Simulation summary

Sc2NiZn3 (R-3m) by r²SCAN -> optical reflectivity R at 450 nm 52 %, optical reflectivity R at 550 nm 57 %, optical reflectivity R at 633 nm 57 %, optical reflectivity R at 650 nm 57 %
Pd6ZnSb (P4/mmm) by r²SCAN -> optical reflectivity R at 450 nm 62 %, optical reflectivity R at 550 nm 60 %, optical reflectivity R at 633 nm 65 %, optical reflectivity R at 650 nm 65 %
monoclinic Sc6GeAs3P2 (C2/m, No. 12) by r²SCAN -> optical reflectivity R at 450 nm 39 %, optical reflectivity R at 550 nm 40 %, optical reflectivity R at 633 nm 39 %, optical reflectivity R at 650 nm 38 %
hexagonal Zn15Ga (P-6m2, No. 187) by r²SCAN -> optical reflectivity R at 450 nm 83 %, optical reflectivity R at 550 nm 78 %, optical reflectivity R at 633 nm 75 %, optical reflectivity R at 650 nm 74 %
cubic Ti3AlO (Pm-3m, No. 221) by r²SCAN -> optical reflectivity R at 450 nm 54 %, optical reflectivity R at 550 nm 58 %, optical reflectivity R at 633 nm 51 %, optical reflectivity R at 650 nm 51 %
hexagonal Sc2ZrB6 (P6/mmm, No. 191) by r²SCAN -> optical reflectivity R at 450 nm 45 %, optical reflectivity R at 550 nm 41 %, optical reflectivity R at 633 nm 34 %, optical reflectivity R at 650 nm 32 %
Sc3Ru2Ir (P4/mmm) by r²SCAN -> optical reflectivity R at 450 nm 38 %, optical reflectivity R at 550 nm 41 %, optical reflectivity R at 633 nm 41 %, optical reflectivity R at 650 nm 44 %
trigonal Mg3ZrCu8 (P3m1, No. 156) by r²SCAN -> optical reflectivity R at 450 nm 62 %, optical reflectivity R at 550 nm 68 %, optical reflectivity R at 633 nm 70 %, optical reflectivity R at 650 nm 70 %
tetragonal Pd5TlAs (P4/mmm, No. 123) by r²SCAN -> optical reflectivity R at 450 nm 55 %, optical reflectivity R at 550 nm 65 %, optical reflectivity R at 633 nm 64 %, optical reflectivity R at 650 nm 64 %
hexagonal HfCuGa (P63/mmc, No. 194) by r²SCAN -> optical reflectivity R at 450 nm 38 %, optical reflectivity R at 550 nm 43 %, optical reflectivity R at 633 nm 50 %, optical reflectivity R at 650 nm 51 %
tetragonal Ca2PdCu4Ga3 (P-4m2, No. 115) by r²SCAN -> optical reflectivity R at 450 nm 59 %, optical reflectivity R at 550 nm 68 %, optical reflectivity R at 633 nm 75 %, optical reflectivity R at 650 nm 77 %
hexagonal Y2InN (P63/mmc, No. 194) by r²SCAN -> optical reflectivity R at 450 nm 45 %, optical reflectivity R at 550 nm 48 %, optical reflectivity R at 633 nm 52 %, optical reflectivity R at 650 nm 52 %
hcp Gd (P63/mmc) by r²SCAN -> optical reflectivity R at 450 nm 51 %, optical reflectivity R at 550 nm 52 %, optical reflectivity R at 633 nm 57 %, optical reflectivity R at 650 nm 58 %
tetragonal Mg4In2N (I41/amd, No. 141) by r²SCAN -> optical reflectivity R at 450 nm 64 %, optical reflectivity R at 550 nm 58 %, optical reflectivity R at 633 nm 51 %, optical reflectivity R at 650 nm 51 %
BaPt2In (R-3m) by r²SCAN -> optical reflectivity R at 450 nm 39 %, optical reflectivity R at 550 nm 52 %, optical reflectivity R at 633 nm 51 %, optical reflectivity R at 650 nm 52 %
Ca2Ir3Ga (R-3m) by r²SCAN -> optical reflectivity R at 450 nm 62 %, optical reflectivity R at 550 nm 66 %, optical reflectivity R at 633 nm 63 %, optical reflectivity R at 650 nm 62 %
cubic PtRh5Se8 (F-43m, No. 216) by r²SCAN -> optical reflectivity R at 450 nm 45 %, optical reflectivity R at 550 nm 48 %, optical reflectivity R at 633 nm 48 %, optical reflectivity R at 650 nm 47 %
cubic Fr2TlAuCl6 (Fm-3m, No. 225) by r²SCAN+rVV10 -> optical reflectivity R at 450 nm 2 %, optical reflectivity R at 550 nm 29 %, optical reflectivity R at 633 nm 38 %, optical reflectivity R at 650 nm 36 %
rhombohedral CaPt2Zn (R-3m, No. 166) by r²SCAN -> optical reflectivity R at 450 nm 57 %, optical reflectivity R at 550 nm 52 %, optical reflectivity R at 633 nm 51 %, optical reflectivity R at 650 nm 53 %
Ti4CuAlN2 (P-6m2) by r²SCAN -> optical reflectivity R at 450 nm 51 %, optical reflectivity R at 550 nm 49 %, optical reflectivity R at 633 nm 46 %, optical reflectivity R at 650 nm 46 %
orthorhombic Zr3SiO (Cmcm, No. 63) by r²SCAN -> optical reflectivity R at 450 nm 45 %, optical reflectivity R at 550 nm 52 %, optical reflectivity R at 633 nm 51 %, optical reflectivity R at 650 nm 51 %
hexagonal V3C2P (P63/mmc, No. 194) by r²SCAN -> optical reflectivity R at 450 nm 47 %, optical reflectivity R at 550 nm 50 %, optical reflectivity R at 633 nm 60 %, optical reflectivity R at 650 nm 61 %
cubic La6Mg2ON (Fm-3m, No. 225) by r²SCAN+rVV10 -> optical reflectivity R at 450 nm 56 %, optical reflectivity R at 550 nm 63 %, optical reflectivity R at 633 nm 65 %, optical reflectivity R at 650 nm 64 %
rhombohedral LaNiPdAl (R3m, No. 160) by r²SCAN -> optical reflectivity R at 450 nm 53 %, optical reflectivity R at 550 nm 59 %, optical reflectivity R at 633 nm 57 %, optical reflectivity R at 650 nm 57 %